Calculated properties

Vanadium incorporated on the Sn sublattice in WSnSe₄ (space group P6̄m2) (1 out of 4) was studied in MACE-MPA-0 (machine-learned potential) (remark: doubtful: it includes the strain energy of another functional's geometry), where its substitution energy equals -1.99 eV.
Within HSE06@PBE, a free-standing 2D crystal of SnGeBi₄Te₈ (space group C2/m) (1 ML) is found to have a calculated band gap of 1.01 eV.
Neutral V(Sn) in Cu₃Sn (space group P6₃/mmc) (supercell of 24 atoms, under copper-rich conditions) was studied in DFT (LDA) (remark: doubtful: it includes the strain energy of another functional's geometry), where its defect formation energy equals 2.16 eV.
A (001) surface slab of NiGe (nickel monogermanide) (around 9 Å in thickness) was studied in DFT (PBEsol), where its lattice constant a equals 3.452 Å, its lattice constant b equals 5.307 Å, its mean distance to the nearest neighbour equals 2.335 Å and its height between the outermost atoms equals 7.438 Å.